tellurobismuthite (Bi2Te3), ε_[0001] = +0.8%, uniaxial by DFT (r2SCAN) → me* 0.13 m₀; vs measured: unstrained Bi2Te3 (tetradymite, R-3m): electron mass = 0.58 m_e (density-of-states)
TlRbLi2TeSe [Pm], +3% biaxial strain in the (001) plane by DFT (r2SCAN) → me* 0.49 m₀
Na3BrI2 [Cc], P1 order with 56% unlike pairs by DFT (PBEsol) → me* 0.36 m₀
Ag2HgSSe3Si [Cm, #8] by r²SCAN+D3(BJ) → me* 0.11 m₀
Li3SO4F [P-43m] by LDA+U → me* 0.72 m₀
PbZrSi2O7 [C2] by MS2 → me* 1.11 m₀
Ca2LaO6Ta [P21/c, #14] by WC → me* 1.08 m₀
Bi3H4MnNS6 [R3, #146] by DFT (r2SCAN) → me* 0.41 m₀
PtSSe3Sn [Pm, #6] by LAK (remark: doubtful) → me* 0.41 m₀
CsInAs [C2/m] by DFT (PBEsol) → me* 0.25 m₀
HfIn2MgN4 [P2/m, #10] by LAK → me* 0.35 m₀
SiSn [F-43m], +1.5% biaxial strain in the (111) plane, other dimensions held by DFT (r2SCAN) → me* 0.13 m₀
C3H9IPb [P21/m, #11] by DFT (LDA) (remark: doubtful) → me* 0.71 m₀
MoS3 [Pnma, #62] by r²SCAN+rVV10 → me* 1.19 m₀
AgCu3S8Si2Zn2 [C2, #5] by DFT (PBEsol) → me* 0.20 m₀
Ga2Al3NP4 [R3m] by DFT (r2SCAN) → me* 0.19 m₀
Ba4Sb2S [I4/mmm] by rev-vdW-DF2 → me* 0.22 m₀
AlAsInP [Pmm2, #25], at a pressure of 1.5 GPa by AM05 → me* 0.30 m₀
Li8O16Se3Te [P2, #3] by DFT (r2SCAN) → me* 0.83 m₀
InSSe [C2/m, #12] by r²SCAN+D3(BJ) (remark: doubtful) → me* 0.37 m₀
C12H24N2Te2 [P-1, #2] by TASK → me* 2.85 m₀
Al2As5BGa2 [P1, #1], P1 ordered phase, 63% dissimilar pairs by DFT (r2SCAN) → me* 0.32 m₀
BePbSTe [I-4m2, #119] by DFT (PBEsol) → me* 0.40 m₀
fergusonite NbO4Y [C2/c, #15], [100], [010] shear strain component = +1.12% by DFT (r2SCAN) (remark: doubtful) → me* 1.62 m₀